First-principles data

Crystal; System; Theory; Remark; Effective correlation energy U_eff at charge state +1 [eV]
Si_C near the nitrided SiO₂/4H-SiC(112̄0) heterointerface; 3.8 Å into the 4H-SiC from interface 2, at a site bonded to 4 Si; HISS; "one site in one model; the same calculation in HSE06 missed its lab check"; 0.50